bare W(110) surface, reaction Zr(NMe2)4 → C8H23N4Zr* + H* (by C-H scission; Zr(NMe2)4 = tetrakis(dimethylamido)zirconium) at a full inhibitor layer of acetylacetone (enol) (bound by Hacac → C5H7O2* + ½ H2; 2.7 per nm²), 1.48 nm² supercell by r²SCAN+rVV10 (remark: an unconfirmed saddle) -> Bader charge of the reacting W atom at the transition state 0.20 e, Bader charge of the reacting C atom at the transition state 0.59 e, Bader charge of the reacting H atom at the transition state -0.33 e